- tetragonal rutile SnO₂, complex formed by Sn-site Nb and Sn-site Zn (Nb_Sn–Zn_Sn), charge +1, spin 1, about C1 symmetry, nucleus: Sn with 6 O at 2.01 to 2.17 Å, 2.17 Å from the atom with the most spin, mean of 2 alike: HSE06 spin density integrated over the atom's Voronoi cell -0.006 electrons, s-projected spin magnetization within the atom's PAW sphere -0.004 electrons, p contribution to the site's PAW-sphere spin magnetisation -0.007 electrons, atomic d spin population ρ_d (PAW sphere) -0.002 electrons, N_f↑ − N_f↓ in the atom's PAW sphere 0.001 electrons
- gas-phase ion-pair formation e⁻ + Ni(NMe2)2 → Ni(NMe2)⁻ + NMe2⁺ (rearranged) + e⁻: r2SCAN-D4//ωB97X-D3(BJ) (remark: not checked against measurements; a ground state's spin is unsure) minimum energy thermochemically required for the reaction at 0 K 8.07 eV
- a-In–Ga–Zn–O with cation ratio In:Ga:Zn = 2:1:1, Ga atom (bonded to 4 O; 3.04 Å from the defect) at an O vacancy (charge +2; the missing O was bonded to 1 In, 2 Ga and 1 Zn; nearest metals Ga at 2.1 Å, Ga at 2.3 Å, In at 2.7 Å, Ga at 3.0 Å and Zn at 3.0 Å): r²SCAN (remark: not checked against measurements; a learned potential made the glass; includes a lasting rearrangement of the glass; without the cell's charged background, about 0.2 eV higher per unit of positive charge; with the core hole its sign may differ) Ga 1s binding energy shift without final-state effects, relative to the Ga average in the defect-free film 0.04 eV, ΔE_B(Ga 1s, initial state) with respect to the same site in the defect-free cell 0.10 eV
- Al,F-codoped t-Hf₀.₅Zr₀.₅O₂ (P42/nmc) with 6.25% Al on the cation sublattice and 3.12% F on the anion sublattice, no applied stress, one SQS realization with cell contents Hf₁₅Zr₁₅Al₂O₆₂F₂: HSE06 (remark: not checked against measurements; the tetragonal cell is distorted, and is tetragonal only on average) average ion-clamped dielectric constant ε_∞ 4.43
- reaction Ru(EtCp)* + H* → Ru* + EtCpH* on Al/Ru-terminated RuAl(110), EtCpH: 1-ethylcyclopentadiene: harmonic transition-state theory on optB88-vdW//rev-vdW-DF2 (remark: the same calculation in rev-vdW-DF2 missed its lab check on barriers; DFT didn't follow the whole path) base-10 logarithm of the per-site forward rate constant in s⁻¹ at 200 °C and unit coverages -11.1, base-10 logarithm of the per-site forward rate constant in s⁻¹ at 300 °C and unit coverages -7.0, base-10 logarithm of the per-site forward rate constant in s⁻¹ at 400 °C and unit coverages -4.2, log10 of the reverse rate coefficient in s⁻¹ per surface site at 300 °C, for unit coverages of the reacting species 6.3
- gaseous Te(NEtMe)2, name: bis(ethylmethylamido)tellurium: binary-encounter-Bethe (BEB) theory on Hartree-Fock orbitals with an ωB97M-V threshold (remark: not checked against measurements) electron energy at the ionization cross section maximum 72 eV
- 4H-SiC with SiO₂ films on its polar faces, C atom (bonded to 3 Si at 1.77 to 1.78 Å; 2.1 Å from the defect's centre; 5.7 Å into the 4H-SiC from the interface at the C face (000-1) of 4H-SiC) (the higher in binding energy of 2 such) at a Si vacancy (charge -3; spin moment 1 μB; 6.4 Å into the 4H-SiC from the interface at the C face (000-1) of 4H-SiC) in a stack: PBEsol ΔSCF on HSE06 geometries (remark: atoms' shifts narrowly missed their lab check; one small model of the interface; the mean of any spin-split line) ΔE_B(C 1s) relative to the same atom in the defect-free system -2.83 eV
- a single S adatom on Al(100): transition-state theory on r2SCAN+rVV10 (remark: this method missed its lab check on barriers; only a scale, as the barrier is under 3 kT) Γ_hop per path in the easiest direction at 400 °C 2.2e+11 s⁻¹
- fluorinated MgO(111), with 13.1 bridging F per nm², recoil ejection of Mg from the surface, 0 K, 0.91 nm² cell, one trajectory: Mg kicked outward along the normal with 16.58 eV, 3 Mg-O and 3 Mg-F bonds to the surface, 0.96 Å below the topmost atom: r2SCAN molecular dynamics out-of-plane kinetic energy of the magnesium atom at 37.94 fs 5.41 eV, out-of-plane kinetic energy of the magnesium atom at 45.22 fs 4.07 eV, out-of-plane kinetic energy of the magnesium atom at 55.34 fs 3.06 eV, out-of-plane kinetic energy of the magnesium atom at 66.87 fs 2.45 eV, out-of-plane kinetic energy of the magnesium atom at 77.29 fs 2.23 eV
- cubic Cu [Fm3̄m, no. 225], (100) cleavage with Zn replacing Cu atoms at the fracture plane, 3.92 Zn atoms/nm² (1 per 4 primitive surface cells), charge-neutral supercell, cleaved between atomic layers 1.79 Å apart, Zn on the relaxed cleavage surface: r²SCAN electron work function (of the face with Zn) 4.5 eV
- Co(0001) surface, no adsorbates or surface termination groups, reaction TiCl4 → TiCl3* + Cl* (dissociative adsorption), lateral cell area of 0.84 nm²: r2SCAN+rVV10 net Bader charge of the reacting Co atom at the saddle point -0.01 e, net Bader charge of the reacting Ti atom at the saddle point 1.60 e, net Bader charge of the reacting Cl atom at the saddle point -0.61 e
- aqueous species Rh(NH₃)₂(H₂O)₄³⁺, oct., spin mult. 1: ωB97M-V/SMD//B3LYP-D4 with no outer waters HOMO energy -11.526 eV, ε_LUMO (orbital may be diffuse) -0.371 eV, ΔG_solv (implicit solvent) -1940.8 kJ mol⁻¹, dipole moment in the center-of-mass frame 3.38 D
- C [Fd-3m], Be on C's site next to Sn on C's site, charge +1, spin 1/2, about Cs symmetry: HSE06 integrated spin density summed over all Be sites 0.02 electrons, integrated spin density summed over all C sites 0.96 electrons, integrated spin density summed over all Sn sites 0.02 electrons
- β-Si₃N₄(101̄0) with surface densities of 4.5 nm⁻² for NH₂ and 4.5 nm⁻² for NH, band of the scissor of NH2 bonded to Si (4 modes per cell) at the reacting site after the step N-H* + HfCl4 → N-HfCl3* + HCl, A_cell = 1.3 nm²: GGA-PBEsol (remark: such values missed their lab check in r2SCAN+rVV10; the product may have lower forms) intensity-weighted harmonic frequency ΣI_iω_i/ΣI_i 1508 1/cm
- MoF₆/a-HfO₂ (6.7 F nm⁻²), associative (non-dissociative) adsorption at 0.84 nm⁻²: r2SCAN+rVV10 (remark: one small patch, and a learned potential made the glass; the surface is metastable, as it has a lower form; a bond of the surface opens) Bader charge on the adsorbate (net, positive for electron loss) -0.61 e, adsorption-induced vacuum level shift 0.81 eV
- gas-phase dissociative ionization e⁻ + MgCl(NHtBu) → MgCl⁺ + NHtBu + 2 e⁻: CCSD(T)//ωB97X-D3(BJ) (remark: not checked against measurements) minimum energy thermochemically required for the reaction at 0 K 11.09 eV